ωB97M-V//ωB97X-D3(BJ) gives gaseous SiH(CH2)(CH3)2 a ground-state spin multiplicity of 2.
ωB97M-V//ωB97X-D3(BJ) predicts that gaseous W(NH2O)(OH)Cl2 has a ground-state spin multiplicity of 3.
ωB97M-V//PBE0-D3(BJ) predicts that gaseous Ga(OH)2 has a ground-state spin multiplicity of 2.
ωB97M-V//ωB97X-D3(BJ) predicts that gaseous MnMe(CO)2⁻ (anion of: dicarbonyl(methyl)manganese) (remark: spin-contaminated) has a ground-state spin multiplicity of 4.
ωB97M-V//ωB97X-D3(BJ) predicts that gaseous IrF6⁻ (anion of: iridium hexafluoride) has a ground-state spin multiplicity of 3.
ωB97M-V//ωB97X-D3(BJ) gives gaseous CoCl2(NH3)⁻ (in loosely held pieces, anion of: amminedichlorocobalt) a ground-state spin multiplicity of 3.
ωB97M-V//ωB97X-D3(BJ) predicts that gaseous RhCp(thf) (name: (cyclopentadienyl)(tetrahydrofuran)rhodium) has a ground-state spin multiplicity of 3.
ωB97M-V//ωB97X-D3(BJ) gives gaseous Cu(NH2NH)(acac) (acac: acetylacetonate) a ground-state spin multiplicity of 2.
ωB97M-V//ωB97X-D3(BJ) gives gaseous ReO2Cl2⁺ (cation of: dichlorodioxorhenium) a ground-state spin multiplicity of 1.
ωB97M-V//PBE0-D3(BJ) predicts that gaseous MoCl2 has a ground-state spin multiplicity of 5.
ωB97M-V//ωB97X-D3(BJ) gives gaseous ZrCl2(NH2)⁺ (cation of: amidodichlorozirconium) a ground-state spin multiplicity of 1.
ωB97M-V//ωB97X-D3(BJ) gives gaseous Cr(CO)4⁺ (cation of: tetracarbonylchromium) (remark: a ground state's spin is unsure) a ground-state spin multiplicity of 6.